Simulation summary

crystal & case & functional & remark & result \\
\hline
slab model of the orthorhombic Pca21 HfO$_2$ (100) surface (free-standing, 6 cation layers) & polar axis: c, adsorbed HF: 1 per face, cell area: 25 Å² & r²SCAN+rVV10 & not checked against measurements & vertical distance from cation layer 1 to cation layer 2, counted from the surface and averaged over the upper and lower faces 2.620 angstrom; vertical distance from cation layer 2 to cation layer 3, counted from the surface and averaged over the upper and lower faces 2.620 angstrom; vertical distance from cation layer 3 to cation layer 4, counted from the surface and averaged over the upper and lower faces 2.618 angstrom \\
free-standing (010) slab of monoclinic (P21/c) ZrO$_2$ with 6 cation layers & with 1 NH in place of 1 O per face in a 27 Å² surface unit cell & r²SCAN+rVV10 & not checked against measurements & vertical distance from cation layer 1 to cation layer 2, counted from the surface and averaged over the upper and lower faces 2.396 angstrom; vertical distance from cation layer 2 to cation layer 3, counted from the surface and averaged over the upper and lower faces 2.662 angstrom; vertical distance from cation layer 3 to cation layer 4, counted from the surface and averaged over the upper and lower faces 2.599 angstrom \\
slab model of the orthorhombic Pca21 Hf$_{0.5}$Zr$_{0.5}$O$_2$ (111) surface (free-standing, 6 cation layers) & polar axis along c, alternating Hf and Zr planes, 1 OH⁻ adsorbed on the positive surface and 1 H⁺ on the negative surface per 45 Å² cell & r²SCAN+rVV10 & not checked against measurements & separation of cation layers 1 and 2 (layer 1 at the face with positive polarization charge) 2.962 angstrom; separation of cation layers 2 and 3 (layer 1 at the face with positive polarization charge) 2.943 angstrom; separation of cation layers 3 and 4 (layer 1 at the face with positive polarization charge) 2.947 angstrom; separation of cation layers 4 and 5 (layer 1 at the face with positive polarization charge) 2.953 angstrom; separation of cation layers 5 and 6 (layer 1 at the face with positive polarization charge) 2.938 angstrom \\